First-principles data

Within r²SCAN, the metal with the most spin at an O vacancy holding one H (charge 0; with one electron trapped on metals) in amorphous InGaZnO4 (remark: not checked against measurements; a learned potential made the glass; this method's Ga and In couplings were 30 to 70% too small in two measured radicals; the isotropic part lacks core polarization; such forms are almost never the stable ones; most sites may ionize in a larger cell; some sites aren't minima in HSE06; some sites ionize in HSE06) is found to have an isotropic ¹¹⁵In hyperfine coupling (mean over 11 sites where that is In) of 5178 MHz, a minimum isotropic ¹¹⁵In hyperfine coupling constant among 11 sites where that atom is In of 2115 MHz, an A_iso(¹¹⁵In) (max. of 11 sites where that metal is In) of 7693 MHz and a scatter (1σ) of the isotropic ¹¹⁵In hyperfine coupling (over 11 sites where that is In) of 1714 MHz.